Calculated properties

compound  symmetry  theory  remark  result
Mg$_4$RhCu  No. 97  LDA  doubtful: it includes the strain energy of another functional's geometry  heat of formation -0.28 eV/atom
TiSi3C4  P3m1  GGA-PBEsol  -  lowest optical phonon frequency at Γ (imaginary shown as negative) 106.5 cm⁻¹; orientationally averaged electronic relative permittivity ε$_r$,∞ 10.22; Tr(κ$_L$)/3 at room temperature 131.7 W/m·K; in-plane (⊥ c) lattice thermal conductivity at room temperature 172.1 W/m·K; c-axis κ$_{lat}$ at room temperature 51.03 W/m·K; isotopically pure lattice thermal conductivity κ$_{pure}$ at room temperature, averaged over x, y and z 149.1 W/m·K